Computed values

We ran DFT-r2SCAN on zinc-blende ZnS (space group F-43m, cubic) and found that its bulk modulus is 79 GPa. In the lab, ZnS (F-43m) shows a bulk modulus of 75.2 GPa (sphalerite).

We ran DFT-r2SCAN on Yb3Ge5 (space group P-62m) and found that its bulk modulus is 59 GPa.

When RhNiP6 (space group C2/m, monoclinic) is calculated with DFT-r2SCAN, the bulk modulus is 138 GPa.

We ran DFT-r2SCAN on Ca9Ge5 (space group P6_3/m, hexagonal) and found that its bulk modulus is 41 GPa.

When Mg3AgSe4 (space group Pm-3m, cubic) is calculated with r2SCAN+rVV10, the bulk modulus is 72 GPa.

We ran DFT-r2SCAN on FeCo2Sn3 (space group Pmma) and found that its bulk modulus is 102 GPa.

When La2GeS (space group R-3m, rhombohedral) is calculated with DFT-r2SCAN, the bulk modulus is 64 GPa.

When SrCo2(AsO4)2 (space group P-1) is calculated with r2SCAN+U, the bulk modulus is 73 GPa.